Computed values

CuInSeS (space group Cc, #9), Mg dopant on a Cu site, in the growth that favours it most by r2SCAN with HSE06 band edges -> formation energy at the VBM for charge state +1 -0.28 eV, formation energy at the VBM for charge state 0 0.71 eV
CaBi6V4O20 (space group P-1, #2), La dopant on a Ca site, in the growth that favours it most by r2SCAN with HSE06 band edges (remark: further charges may be stable) -> formation energy at the VBM for charge state +1 -2.75 eV
Ra2SrSe3 (space group P-3m1, #164), interstitial Sr, in the growth that favours it most by r2SCAN+rVV10 with HSE06 band edges -> formation energy at the VBM for charge state +2 -2.26 eV, formation energy at the VBM for charge state +1 0.44 eV, formation energy at the VBM for charge state 0 3.36 eV
KLaTe2 (space group R-3m, #166), Nd dopant on a La site, in the growth that favours it most by r2SCAN+rVV10 with HSE06 band edges -> formation energy at the VBM for charge state +2 0.71 eV, formation energy at the VBM for charge state 0 0.04 eV